monoclinic BiMgVO5 (P21/c, no. 14), substitutional lithium impurity at the magnesium site / r2SCAN with HSE06 band edges / zero phonon line (electron capture at charge 0) 3.50 eV / relaxation energy (electron capture at charge 0) 1.39 eV / mean phonon energy (electron capture at charge 0) 49 meV / lower bound on the Huang Rhys factor (electron capture at charge 0) 28.5 / classical barrier to nonradiative capture (electron capture at charge 0) 0.80 eV / emission peak if radiative (electron capture at charge 0) 2.11 eV
monoclinic As2SeS2 (P21/c, no. 14), substitutional fluorine impurity at the selenium site / r2SCAN+rVV10 with HSE06 band edges / zero phonon line (hole capture at charge 0) 1.02 eV / relaxation energy (hole capture at charge 0) 0.70 eV / mean phonon energy (hole capture at charge 0) 14 meV / lower bound on the Huang Rhys factor (hole capture at charge 0) 49.7 / classical barrier to nonradiative capture (hole capture at charge 0) 0.04 eV
orthorhombic BaMgTe2O7 (Ama2, no. 40), substitutional chlorine impurity at the oxygen site, Wyckoff site 8c, atomic coordinates 0.01, 0.34, 0.81 / r2SCAN with HSE06 band edges / zero phonon line (hole capture at charge -1) 2.41 eV / relaxation energy (hole capture at charge -1) 0.97 eV / mean phonon energy (hole capture at charge -1) 47 meV / lower bound on the Huang Rhys factor (hole capture at charge -1) 20.6 / classical barrier to nonradiative capture (hole capture at charge -1) 0.53 eV / emission peak if radiative (hole capture at charge -1) 1.43 eV
monoclinic KHfS2F (P21/m, no. 11), sulfur-on-fluorine antisite defect / r2SCAN with HSE06 band edges (remark: further charges may be stable) / zero phonon line (electron capture at charge 0) 1.38 eV / relaxation energy (electron capture at charge 0) 1.28 eV / mean phonon energy (electron capture at charge 0) 27 meV / lower bound on the Huang Rhys factor (electron capture at charge 0) 46.9 / classical barrier to nonradiative capture (electron capture at charge 0) 0.00 eV